Q: What does r2SCAN meta-GGA give for ordered Ba0.25Sr0.75Pb [Cm, No. 8] (remark: doubtful: it includes the strain energy of another functional's geometry)?
A: The ΔH_mix relative to BaPb (Cmcm) and SrPb (Cmcm) is 7.036 meV per atom.